First-principles data

The O(C)–O(C) complex in diamond (C) (charge +1, spin 1/2, about Cs symmetry, nucleus: C with 4 C at 1.49 to 1.55 Å, 1.49 Å from the atom with the most spin) was studied in HSE, where its principal ¹³C hyperfine value (smallest in size) equals -22.8 MHz, its principal ¹³C hyperfine value (middle in size) equals -24.8 MHz, its principal ¹³C hyperfine value (largest in size) equals -26.1 MHz and its core-polarization part of the isotropic ¹³C hyperfine coupling equals 3.37 MHz.